Calculated properties

FeNiP (space group P-62m), +1.8% shear strain between [11-20] and [0001] | HSE | density of states within about 0.2 eV of the Fermi level: 0.208 states/eV per atom | spin polarisation near the Fermi level: 40.98 % | largest spin moment on one atom: 3.212 μB
WMo2 (space group P-1), +3% biaxial strain in the (010) plane, other dimensions held | HISS | density of states within about 0.2 eV of the Fermi level: 0.350 states/eV per atom | energy relative to the unstrained cell: 59.69 meV/atom | mean in-plane stress, positive in tension: 19.26 GPa
InAl3N3As (space group P3m1) | GGA-PBEsol | density of states within about 0.2 eV of the Fermi level: 0.125 states/eV per atom
Ti2SSe2Te (space group P3m1, #156) | vdW-DF-cx | density of states within about 0.2 eV of the Fermi level: 0.352 states/eV per atom
NiAs-type SnCu (space group P63/mmc) | LDA | density of states within about 0.2 eV of the Fermi level: 0.319 states/eV per atom | mean Fermi velocity: 11.81 10⁵ m/s
Lu4Ir2AgAuC2 (space group I4/mmm, #139), shear strain of +1.12% between the [100] and [001] directions | GGA-PBEsol | density of states within about 0.2 eV of the Fermi level: 0.275 states/eV per atom | energy relative to the unstrained cell: 0.333 meV/atom | shear stress: 0.544 GPa
Ca3Cd (space group Pm-3m, #221) | r²SCAN | density of states within about 0.2 eV of the Fermi level: 1.068 states/eV per atom
Hf2Ti2O (space group P-3m1, #164) | LDA | density of states within about 0.2 eV of the Fermi level: 0.835 states/eV per atom
Nb2V3Al (space group R-3m), +2.4% biaxial strain in the (11-20) plane | GGA-PBEsol | density of states within about 0.2 eV of the Fermi level: 1.015 states/eV per atom | energy relative to the unstrained cell: 13.31 meV/atom | mean in-plane stress, positive in tension: 5.730 GPa
Al2Rh (space group Pmmm, #47) | BEEF-vdW | density of states within about 0.2 eV of the Fermi level: 0.311 states/eV per atom
Ti2AlC (space group R3m, #160) | HSE12 | density of states within about 0.2 eV of the Fermi level: 0.211 states/eV per atom | mean Fermi velocity: 6.310 10⁵ m/s
Y2AuCu (space group P4/mmm, #123) | LDA | density of states within about 0.2 eV of the Fermi level: 0.594 states/eV per atom | mean Fermi velocity: 5.394 10⁵ m/s
BaGa4Si3 (space group P4/mmm, #123) | SG4 | density of states within about 0.2 eV of the Fermi level: 0.331 states/eV per atom
W2AuPd3 (space group Pmm2, #25), +2.4% uniaxial strain parallel to [001] | r²SCAN | density of states within about 0.2 eV of the Fermi level: 0.514 states/eV per atom | energy relative to the unstrained cell: 7.790 meV/atom | uniaxial stress, positive in tension: 6.573 GPa
Ag5Pd (space group P-62m, #189) | WC | density of states within about 0.2 eV of the Fermi level: 0.293 states/eV per atom
Ga2Al2N3P (space group P3m1) | HISS | density of states within about 0.2 eV of the Fermi level: 0.017 states/eV per atom
YZrPd2 (space group Amm2, #38) | r²SCAN | density of states within about 0.2 eV of the Fermi level: 0.663 states/eV per atom | mean Fermi velocity: 3.714 10⁵ m/s | Drude plasma energy (mean over directions): 3.834 eV | resistivity times mean free path, ρλ (mean over directions): 14.64 10⁻¹⁶ Ω m²
Ti2W2CN (space group I-4m2, #119) | TPSS | density of states within about 0.2 eV of the Fermi level: 0.724 states/eV per atom
Al2Sn2Se3S (space group Fmm2, #42), -4.5% [010] uniaxial strain, lateral dimensions fixed | OFR2 | density of states within about 0.2 eV of the Fermi level: 0.235 states/eV per atom | energy relative to the unstrained cell: 9.282 meV/atom | uniaxial stress, positive in tension: -2.913 GPa
YAu2Si2 (space group I4/mmm, #139), shear strain of +2.25% between the [110] and [001] directions | r²SCAN | density of states within about 0.2 eV of the Fermi level: 0.224 states/eV per atom | energy relative to the unstrained cell: 1.859 meV/atom | shear stress: 1.465 GPa
SnGe6C (space group P3m1, #156), +1.5% uniaxial strain parallel to [0001] | GGA-PBEsol | density of states within about 0.2 eV of the Fermi level: 0.266 states/eV per atom | energy relative to the unstrained cell: 2.287 meV/atom | uniaxial stress, positive in tension: 2.182 GPa
Sc3MnIn2 (space group P4/mmm, #123) | r²SCAN | density of states within about 0.2 eV of the Fermi level: 0.691 states/eV per atom | spin polarisation near the Fermi level: -46.15 % | largest spin moment on one atom: 3.900 μB
2H-TaS2 (space group P63/mmc), -1.5% biaxial strain in the (0001) plane | rev-vdW-DF2 | density of states within about 0.2 eV of the Fermi level: 0.748 states/eV per atom | energy relative to the unstrained cell: 7.521 meV/atom | mean in-plane stress, positive in tension: -4.438 GPa
Mg4Ag3Ga (space group P4/mmm, #123) | GGA-PBEsol | density of states within about 0.2 eV of the Fermi level: 0.272 states/eV per atom